(2×1) Si(001) with H termination everywhere else, band of the rock of GeH3 bonded to Ge (2 modes per cell) at the reacting site after the step GeH4(g) → GeH3* + H* (at the two atoms of one dimer (bare Ge and bare Ge)), 2.4 nm² supercell
functional: rev-vdW-DF2
remark: not checked against measurements; the product may have lower forms
IR intensity per cell from the dynamic dipole normal to the surface: 1.3 km/mol

gas-phase dissociation BF3(OH2)⁺ (in loosely held pieces) → BF2(OH2) + F⁺
functional: ωB97M-V//ωB97X-D3(BJ)
remark: not checked against measurements
dissociation energy at 0 K: 12.75 eV

a-InGaZnO (In:Ga:Zn = 1:1:4), O atom (bonded to 4 Zn at 1.92 to 2.03 Å), pristine, quenched model 4
functional: r2SCAN with semicore states
remark: such values missed their lab check; a learned potential made the glass
C_Q (e²qQ/h) of ¹⁷O: 1.59 MHz

reaction of WF$_{6}$ with N$_{2}$H$_{4}$ to form W(NH$_{2}$NH)F$_{5}$ and HF in the gas phase
functional: transition-state theory with Eckart tunneling on PW6B95-D3(BJ)//ωB97X-D3(BJ)
remark: the same calculation in ωB97M-V missed its lab check on rates
log10 of the bimolecular rate constant in cm³/(molecule·s) at 100 °C (high-pressure limit): -24.2
log10 of the bimolecular rate constant in cm³/(molecule·s) at 200 °C (high-pressure limit): -22.0
log10 of the bimolecular rate constant in cm³/(molecule·s) at 300 °C (high-pressure limit): -20.5
log10 of the bimolecular rate constant in cm³/(molecule·s) at 400 °C (high-pressure limit): -19.5

erbium- and fluorine-doped TiO$_{2}$ anatase (1 Er in place of titanium and 1 F in place of oxygen in 8 formula units), minimum-energy arrangement among those tried, cell and ions relaxed to zero stress, Cm, a ≤ b along the undistorted anatase axes, single-domain state, fixed cell, 0 K
functional: DFT (LDA)
remark: the same calculation in r2SCAN+rVV10 missed its lab check; functionals disagree over twofold along one direction; functionals disagree on whether it's polar; the cell is polar, so this may be a frozen ferroelectric's response
average total (electronic + ionic) dielectric constant: 48.2
static relative permittivity along the a axis: 36.6
static dielectric tensor component ε$_{bb}$: 85.0
static permittivity ε$_{c}$: 22.9

isolated neutral Be–Cd atom pair, most stable electronic state found within the spin-unrestricted approach
functional: scalar-relativistic r2SCAN
excess of α over β electrons at an interatomic distance of 0.9 Å: 2
excess of α over β electrons at an interatomic distance of 1 Å: 2
excess of α over β electrons at an interatomic distance of 1.1 Å: 2
excess of α over β electrons at an interatomic distance of 1.2 Å: 2
excess of α over β electrons at an interatomic distance of 1.3 Å: 2
excess of α over β electrons at an interatomic distance of 1.4 Å: 2

W–O scission in WO$_{3}$ by NH$_{2}$OH(aq) (attacking atom: O, cluster model: WO$_{2}$(OH)-OWO$_{2}$OH), 3 extra explicit H2O, [etchant] = 1 M, incoming ligand coordinates to the metal first
functional: ωB97M-V/SMD//B3LYP-D4
remark: this method missed its lab check; includes the metal's uptake of water; the metal may hold too few waters; forms with a further bridge, which can be much lower, were left out
ΔE$_{el}$(separated reactants → reactant complex): -118.1 kJ mol⁻¹
ΔE$_{el}$(separated reactants → TS1, W–O formation + H transfer): -110.2 kJ mol⁻¹
E$_{el}$(INT1, bond intact, new non-water group on the metal) − E$_{el}$(separated reactants): -141.8 kJ mol⁻¹
electronic energy of TS2 (H transfer) relative to the separated reactants: -79.5 kJ mol⁻¹
relative electronic energy of intermediate 2 with the bond uncleaved and a new ligand other than water at the metal center (separated reactants = 0): -116.1 kJ mol⁻¹
electronic energy of the post-reaction complex with respect to the separated reactants: -63.8 kJ mol⁻¹

amorphous InGaZnO4 of low density (5.24 g/cm³), O atom (bonded to 1 In and 3 Zn at 2.05 to 2.07 Å), defect-free, quenched sample 1
functional: HSE06 on r2SCAN geometries
remark: such values missed their lab check; a learned potential made the glass
C_Q (e²qQ/h) of ¹⁷O: 2.76 MHz